Simulation summary

Calculations on the (01-18) surface plane of As2Te2Se (R-3m) (terminated by Te over As, from the bulk band edges) with hybrid DFT (HSE06) yield a VBM depth below vacuum of 5.09 eV. With r2SCAN with HSE06 band edges, we obtain for promethium replacing zinc in zinc monosulfide (P3m1) (site 1b at 1/3 2/3 0.38) (remark: further charges may be stable; 4f levels left out) a donor level (+1/0) above Ev of 3.28 eV and a donor level (+1/0) below Ec of 0.11 eV. Calculations on the (100) surface of Ca2Pt2Al (C2/c) (ending in Ca over Pt) with DFT (r2SCAN) yield a surface energy γ of 1.13 J/m2. With DFT (r2SCAN), we obtain for the (301) surface plane of rutile chromium(IV) oxide (P4_2/mnm) (terminated by O over Cr) a local magnetic moment of the topmost Cr atoms of 0.57 μB. With r2SCAN+U, we obtain for a disordered solid solution of BaMo0.25Sn0.75O3 (Pm-3m) a volume per atom of 14.0 Å3/atom. With DFT (r2SCAN), we obtain for the (100) surface of HfZrAu4 (P4/mmm) (ending in half a plane of HfAu2 over ZrAu2) an E_vac − EF of 4.29 eV. Calculations on Zn5SeS4 (I-4m2) with DFT (r2SCAN) yield an energy above hull (E_hull) of 6 meV per atom, a cohesive energy of the solid of 3.12 eV/atom and a calculated density of 4.40 g/cm³. With hybrid DFT (HSE06), we obtain for the (310) surface plane of Zn3Sb4O6F6 (I-43m) (terminated by O (out of O2F2) over Sb, Sb, OF2 (out of O2F2), ZnO2, O2F (out of O2F2) and Sb, from the bulk band edges) a CBM depth below vacuum of 3.20 eV.